Computed values

* Pt4S3Se5 [P3m1], +2.4% biaxial strain in the (0001) plane: r²SCAN+D3(BJ) unit cell dimension a 3.745 Å, unit-cell parameter c 19.78 Å, D_calc 8.789 g/cm³, average nearest-neighbour interatomic distance 2.484 Å, minimum first-shell distance around Se 2.504 Å, longest Se–X distance (X = first-shell neighbor) 2.517 Å
* NbP [Fm-3m]: DFT (PBE) heat of formation -0.64 eV atom⁻¹
* CSi3 [C2]: DFT (PBE) average DOS within approximately ±0.2 eV of the Fermi level 0.254 states/eV per atom
* cristobalite-like boron orthophosphate: DFT-LDA calculated energy band gap 7.45 eV
* titanium nitride fluoride (TiNF) [F-43m]: DFT (PBEsol) frequency of the lowest Γ-point optical mode (negative values denote imaginary frequencies) 171.2 cm^-1, mean clamped-ion dielectric constant 10.68, directionally averaged long-wavelength refractive index 3.267, birefringence (n_e − n_o) 0.000
* cadmium dichloride (CdCl2) [R-3m], +0.75% biaxial strain in the (0001) plane: rev-vdW-DF2 elastic strain energy 0.303 meV/atom, mean in-plane normal stress in the tension-positive convention 0.478 GPa
* La2RuTiO6 [Fm-3m]: DFT-LDA cell volume per atom 11.7 Å3/atom
* tantalum(IV) carbide (TaC) [P3m1]: DFT (PBE) D_calc 11.36 g/cm³, average nearest-neighbour interatomic distance 2.086 Å, unit cell dimension a 3.426 Å, unit-cell parameter c 27.73 Å, Ta-site bond length averaged over the 4 nearest neighbours 2.092 Å [lab value: TaC (fcc, Fm-3m): density = 14.5 g/cm³]